With HSE06, we obtain for wurtzite GaN with Yb on 25% of the cation sites (stress-free, one quasi-random Ga36Yb12N48 cell) (remark: the same calculation in r2SCAN+rVV10 missed its lab check) a high-frequency dielectric constant perpendicular to the c axis of 5.38 and an ε∞ (E ∥ c) of 5.49.
With GGA-PBEsol, we obtain for wz-GaN:Sr,Ti with 12.5% Sr and 12.5% Ti as percentages of all cation sites (zero stress, one Ga36Sr6Ti6N48 special quasirandom structure (SQS)) (remark: the same calculation in r2SCAN+rVV10 missed its lab check) a high-frequency dielectric constant perpendicular to the c axis of 6.72 and an ε∞ (E ∥ c) of 6.92.
Calculations on wurtzite GaN with Zr on 6.25% of the cation sites and compensating vacancies on 2.08% of the cation sites (stress-free, one quasi-random Ga44Zr3N48 cell) with r²SCAN+rVV10 (remark: this method missed its lab check) yield a high-frequency dielectric constant perpendicular to the c axis of 5.57 and an ε∞ (E ∥ c) of 5.73.
With HSE06, we obtain for wz-GaN:Be,Sn with 8.33% Be and 8.33% Sn as percentages of all cation sites (zero stress, one Ga40Be4Sn4N48 special quasirandom structure (SQS)) (remark: the same calculation in r2SCAN+rVV10 missed its lab check) a high-frequency dielectric constant perpendicular to the c axis of 5.21 and an ε∞ (E ∥ c) of 5.40.
Calculations on wz-AlN:Zn,Zr with 8.33% Zn and 8.33% Zr as percentages of all cation sites ((0001) film, biaxial strain ε = 0%, one quasi-random cation arrangement in an Al40Zn4Zr4N48 cell) with LDA (remark: the same calculation in r2SCAN+rVV10 missed its lab check) yield a high-frequency dielectric constant perpendicular to the c axis of 5.04 and an ε∞ (E ∥ c) of 5.36.
Calculations on Zn,O-codoped wurtzite AlN with 2.08% of the cation sites occupied by Zn and 2.08% of the anion sites by O (zero stress, one Al47ZnN47O special quasirandom structure (SQS)) with HSE06 (remark: the same calculation in r2SCAN+rVV10 missed its lab check) yield a high-frequency dielectric constant perpendicular to the c axis of 4.12 and an ε∞ (E ∥ c) of 4.30.
Calculations on Si,C-codoped wurtzite AlN with 2.08% of the cation sites occupied by Si and 2.08% of the anion sites by C (zero stress, one Al47SiCN47 special quasirandom structure (SQS)) with r²SCAN+rVV10 (remark: this method missed its lab check) yield a high-frequency dielectric constant perpendicular to the c axis of 4.24 and an ε∞ (E ∥ c) of 4.43.
Calculations on wurtzite AlN with Zn on 8.33% of the cation sites and Ti on 8.33% of the cation sites ((0001) film at +3% biaxial strain, one quasi-random Al40Zn4Ti4N48 cell) with r²SCAN+rVV10 (remark: this method missed its lab check) yield a high-frequency dielectric constant perpendicular to the c axis of 4.79 and an ε∞ (E ∥ c) of 5.16.